Simulation summary

Crystal	Symmetry	Case	Functional	⟨dNN⟩ [angstrom]	Slab thickness d between the centres of the outermost atoms [angstrom]	Shortest interatomic distance d_min [angstrom]
LiAg3Cl4(100) surface	C2/m	film thickness 12.8 Å	DFT-PBE	2.521	10.26	2.422